Simulation summary

## hydroxylated (-111) face of monoclinic-phase HfO2 bearing 2.3 terminal and 2.3 bridging OH groups per square nanometer, C atom (bonded to 2 H, C and I) of intact adsorbed EtI, at a coverage of 0.76/nm²
r2SCAN ΔSCF on r2SCAN+rVV10 geometries results
remark: not checked against measurements
core-level C 1s binding-energy shift (relative to C bonded to 2 H, C and I in gaseous EtI): -0.83 eV
initial-state part of the C 1s shift (relative to C bonded to 2 H, C and I in gaseous EtI): 0.39 eV
final-state (screening) part of the C 1s shift (relative to C bonded to 2 H, C and I in gaseous EtI): -1.22 eV

## a-InGaZnO4, O atom (bonded to 2 In and 1 Ga; 3.48 Å from the defect) at interstitial H (charge -1; as H on metal; nearest metals Ga at 1.5 Å, Zn at 2.3 Å, Ga at 2.5 Å, Ga at 2.9 Å and Zn at 3.0 Å)
HSE06 on r2SCAN geometries results
remark: such values missed their lab check; a learned potential made the glass; the structure isn't a minimum in HSE06; usually not the lowest form at this charge
¹⁷O NMR quadrupolar coupling parameter C_Q: 1.95 MHz

## methylated amorphous SiO2 (a model of SiOCH), with 2.8 Si-CH3 and 1.4 OH per nm², carrying the product of O-H* + Ru(PhEt)(Et-chd) → O-Ru(PhEt)(Et-chd·H)*, reaction Ru(PhEt)(Et-chd·H)* + H2 → Ru(Et-chd·H)(H2)* + PhEt (with further changes of bonds), in-plane cell area 1.45 nm²
ωB97M-V//r2SCAN+rVV10 results
remark: not checked against measurements; a structure isn't fully relaxed; one patch of a glass that a learned potential made; other bonds change too; the slab may have a lower form
adsorbed-product state energy with respect to the isolated reactants: -0.07 eV
overall reaction energy, separated reactants to separated products: 0.52 eV
E_des of the gaseous product: 0.59 eV

## 0.25 ML O(hcp)/Ru(0001)-(2×2), surface Ru atom (bonded to H and 9 Ru; 1.2 Å below the adsorbate-free surface's top heavy atom; one of 2 alike) beside reacted SiH4 (split into SiH2 (on Ru) and 2 × H (on Ru)), at a coverage of 0.99/nm²
r2SCAN+rVV10 results
remark: other products may be lower
r(Ru-H): 1.90 Å
minimum bond distance r_min(Ru–Ru): 2.56 Å
maximum bond distance r_max(Ru–Ru): 2.72 Å

## cubic elemental silicon (Si) in Fd-3m, under [211] uniaxial tensile stress
r2SCAN results
stiffness of the softest long-wavelength acoustic mode at a tensile strain of 17.5%: 21.8 GPa